Simulation summary

Calculations on neutral Zr on the vanadium site (Zr_V) in tetragonal ZrVRh6 (space group P4/mmm) (32-atom cell, from the pure elements) with DFT-HSE06 (remark: doubtful: it includes the strain energy of another functional's geometry) yield a formation energy of -1.5 eV. With optB88-vdW, we obtain for neutral Sr on the Ba site (Sr_Ba) (next to 4 Ba and 4 Sr) in tetragonal Ba5Sr4 (space group I4/mmm) (27-atom cell) a density of states within about 0.4 eV of the Fermi level of 1.431 states/eV per atom.